Calculated properties

| formula | symmetry | theory | result | experiment |
|---|---|---|---|---|
| C11H11CaNO7 | P-1 | HSE06 | computed least direct gap 3.05 eV; computed band gap with spin-orbit coupling 3.05 eV | - |
| V2Pd3 | I4/mmm | r2SCAN | plasma frequency 3.45 eV; rms Fermi velocity 2.40 ×10⁵ m/s; resistivity times mean free path 11.9 ×10⁻¹⁶ Ω m²; lowest plasma frequency 2.54 eV; highest plasma frequency 3.82 eV; resistivity times mean free path along best axis 9.65 ×10⁻¹⁶ Ω m² | - |
| TiLiO2 | #2 | r2SCAN+U | elastic constant (C11) 195 GPa; elastic constant (C12) 54.4 GPa; elastic constant (C13) 68.2 GPa; elastic constant (C22) 218 GPa; elastic constant (C23) 58.2 GPa; elastic constant (C33) 259 GPa | - |
| Y4Zn2GaAl | R-3m | r2SCAN | mean interband ε2 from 800 to 2500 nm 20 | - |
| Mg8Sn | I4/mmm | r2SCAN | interband ε2 (0.5 eV) 118; interband ε2 (0.75 eV) 80; interband ε2 (1 eV) 51; interband ε2 (1.25 eV) 41; interband ε2 (1.5 eV) 32; interband ε2 (2 eV) 15 | - |
| RbBaRhF6 | F-43m | r2SCAN | distance to the next valence band 0.00 eV | - |
| Ce2NaKS4 | #74 | r2SCAN+rVV10 | volume 26 Å³ per atom | - |
| (NH4)2Fe(SO4)2·6H2O | P21/c | r2SCAN+U+rVV10 shifted to the HSE06 gap | refractive index at 589 nm (nearly perpendicular to the bc plane) 1.53; refractive index at 589 nm (along b) 1.54; refractive index at 589 nm (at 5° from c) 1.55 | refractive index 1.4915 (monoclinic) |
| arsenopyrite-type RuSbTe | #14 | r2SCAN | mean Bader charge (Ru) -0.27 e; mean Bader charge (Sb) 0.31 e; mean Bader charge (Te) -0.04 e | - |
| KVO2(SeO4)·H2O | #14 | r2SCAN | energy above hull 8 meV/atom; cohesive energy 4.26 eV/atom; density 3.16 g/cm³ | - |
| Mg2VNi9 | P4/mmm | r2SCAN | absorption of a small sphere in water (400 to 700 nm) 12 μm²/μm³; absorption of a small sphere in water (700 to 1350 nm) 2.4 μm²/μm³ | - |
| CaNa4P2 | #166 | r2SCAN | electron effective mass 0.19 electron masses | - |